Computed values

| compound | space group | system | method | remark | result |
|---|---|---|---|---|---|
| gas-phase dissociative ionization e⁻ + As(NEt2)2(OH) → As(NEt2)2 + OH⁺ + 2 e⁻ | - | - | B2GP-PLYP-D3(BJ)//ωB97X-D3(BJ) | not checked against measurements | minimum energy thermochemically required for the reaction at 0 K 16.52 eV |
| atomic iodine adsorbed on the Al-terminated (100) surface of RuAl with 13.0 preadsorbed oxygen atoms per nm² | - | 1.07 nm² cell | rev-vdW-DF2 | the surface itself rearranges; the layer rearranges into a lower form than its reference; the layer has a lower arrangement that the search missed; may include a further rebuilding of the surface | net Bader charge of the adsorbate -0.68 e; adsorption-induced work function change 0.33 eV; highest harmonic vibrational frequency of the adsorbate 107 cm^-1 |
| wurtzite BeO | P63mc | F on O's site next to F on O's site, charge -2, atom: F with 2 Be at 1.53 to 1.67 Å, part of the defect | PBEsol ΔSCF on r2SCAN geometries | such values missed their lab check, which had only other elements | F 1s core-level shift with respect to F_O in the +1 charge state -3.96 eV |
| gaseous FeCl2(CO)2 | - | name: dicarbonyldichloroiron | G0W0@ωB97X-D3(BJ)//ωB97X-D3(BJ) | not checked against measurements | binding energy of occupied level 7 counted down from the HOMO, degenerate levels counted once 11.3 eV; binding energy of occupied level 8 counted down from the HOMO, degenerate levels counted once 11.7 eV; binding energy of occupied level 9 counted down from the HOMO, degenerate levels counted once 11.9 eV; binding energy of occupied level 10 counted down from the HOMO, degenerate levels counted once 12.3 eV; binding energy of occupied level 11 counted down from the HOMO, degenerate levels counted once 12.5 eV; binding energy of occupied level 12 counted down from the HOMO, degenerate levels counted once 12.7 eV |
| the reaction RuCp2(g) + 8/3 HCHO(g) → Ru(s) + 5 C2H2(g) + 8/3 CO(g) + 8/3 H2(g) | - | - | RPBE//rev-vdW-DF2 | this method missed its lab check, putting depositions too far uphill | ΔE_el for the reaction 10.64 eV; ΔG_rxn (200 °C, each gas at 1 bar) 4.77 eV; ΔG_rxn (300 °C, each gas at 1 bar) 3.73 eV; ΔG_rxn (400 °C, each gas at 1 bar) 2.68 eV |
| Si monovacancy near the interface between Si2N2O and Si(001) | - | 0.9 Å into the Si from interface 1, at a site bonded to 2 N + 2 Si | r²SCAN | one site in one model; a nearby site is lower; a lower state of another sort isn't counted; includes a wider rearrangement of the stack; the carrier is trapped on other atoms nearby; its rebonding leaves an atom further out short of a bond; the same calculation in HSE06 missed its lab check | +1/0 trap level above the silicon valence band edge 0.19 eV; 0/-1 trap level above the silicon valence band edge 0.67 eV |
| amorphous In-Ga-Zn oxide (In:Ga:Zn = 1:3:6) | - | Zn atom (bonded to 4 O at 1.93 to 2.02 Å) (the lower in coupling of 2 such), defect-free, quenched sample 7 | r2SCAN with semicore states | such values missed their lab check; a learned potential made the glass | ⁶⁷Zn quadrupolar coupling constant C_Q 10.4 MHz |
| 3C-SiC | F-43m, No. 216 | W replacing Si (WSi), neutral, 2 unpaired electrons, 1e20 defects/cm³ | HSE06 (partly with r2SCAN force constants) + T-matrix and Boltzmann transport | the same calculation in r2SCAN missed its lab check; leaves out scattering by the defect's spin or reorientation; from a small supercell, whose images affect the defect strongly | lattice thermal conductivity κ_L at room temperature in the mass-only approximation for defect scattering 181 W/m-K; κ_lat at room temperature with the defect modeled as a pure force-constant perturbation 318 W/m-K |
| otherwise uncovered (110) surface of GaSb | - | reaction CH3* + H* → CH4(g) (recombinative desorption) at two top atoms that face each other across a trough (Ga-CH3 and Sb-H), 1.58 nm² cell | r2SCAN+rVV10 | this method missed its lab check on barriers | energy barrier 1.05 eV; activation energy of the reverse reaction starting from the adsorbed products 1.97 eV |
| wurtzite Al0.75Sc0.25N co-doped with 2.08% C and 2.08% O on the anion sublattice | - | stress-free, one quasi-random Al36Sc12CN46O cell | r2SCAN+rVV10 | - | mean u parameter 0.3939 |
| amorphous In-Ga mixed oxide with a molar In-to-Ga ratio of 1:1 | - | Ga atom (bonded to 6 O; 2.78 Å from the defect) at interstitial H (charge -1; as a hydroxyl; nearest metals Ga at 2.4 Å, In at 2.5 Å, In at 2.6 Å, Ga at 2.6 Å and Ga at 2.8 Å) | r²SCAN | not checked against measurements; a learned potential made the glass; it may ionize in a larger cell; metals trap two of the electrons, and in HSE06 such forms are almost never as stable as charge +1; includes a lasting rearrangement of the glass; without the cell's charged background, about 0.2 eV higher per unit of positive charge; with the core hole its sign may differ | initial-state Ga 1s binding energy relative to the average for gallium in the defect-free film -0.33 eV; change in the atom's initial-state Ga 1s binding energy on introducing the defect 0.13 eV |
| TiSi | Pnma | Co on Si's site | RPBE on r2SCAN geometries | - | local magnetic moment on Co 0 Bohr magnetons |